First-principles data

Calculations on phosphorus trapped by the aluminum vacancy in titanium aluminide in P4/mmm with r2SCAN+rVV10 on rescaled r2SCAN geometries (remark: not checked against measurements; run without spin, though r2SCAN would give the crystal moments) yield a log₁₀(N_vac/N_host) for a trapped P fraction of 0.5 at T = 100 °C of -64.1, a log₁₀(N_vac/N_host) for a trapped P fraction of 0.5 at T = 400 °C of -36.2 and a log₁₀(N_vac/N_host) for a trapped P fraction of 0.5 at T = 800 °C of -23.2.
Calculations on P trapped at a vacancy of Al in NiAl in Pm-3m with PBEsol on rescaled r2SCAN geometries (remark: not checked against measurements; the lone vacancy reconstructs, with one Ni atom moved from its own site to a site of Al) yield a log₁₀(N_vac/N_host) for a trapped P fraction of 0.5 at T = 100 °C of -69.8, a log₁₀(N_vac/N_host) for a trapped P fraction of 0.5 at T = 400 °C of -38.1 and a log₁₀(N_vac/N_host) for a trapped P fraction of 0.5 at T = 800 °C of -23.4.
With RPBE on rescaled r2SCAN geometries, we obtain for phosphorus trapped by the copper vacancy in copper dialuminide in I4/mcm (remark: not checked against measurements) a log₁₀(N_vac/N_host) for a trapped P fraction of 0.5 at T = 100 °C of -15.4, a log₁₀(N_vac/N_host) for a trapped P fraction of 0.5 at T = 400 °C of -8.7 and a log₁₀(N_vac/N_host) for a trapped P fraction of 0.5 at T = 800 °C of -5.6.